Formula; Space group; Functional; Shear modulus (Hill average) [GPa]; Young's modulus (Hill average) [GPa]; Highest zone-centre vibration of the computed cell [cm⁻¹]; Energy of mixing from CaLaZn and CaYZn in the I4mm structure [meV/atom]; Poisson's ratio (Hill average); Longitudinal speed of sound in a polycrystal [km/s]
Ca4La3YZn4; Cm; SevenNet-0 (machine-learned potential); 12.00; 32.14; 157.0; 2.393; 0.339; 3.389